First-principles data

| compound | system | method | remark | +2/+1 trap level above the valence band edge of amorphous ZrO<sub>2</sub> [eV] |
|---|---|---|---|---|
| missing O atom near the interface of amorphous ZrO<sub>2</sub> with amorphous Al<sub>2</sub>O<sub>3</sub> | 4.2 Å into the amorphous ZrO2 from interface 1, at a site bonded to 3 Zr | TASK | one site in one model; a nearby site is lower; a lower state of another sort isn't counted; a lower structure may be missing; the same calculation in HSE06 missed its lab check | 3.57 |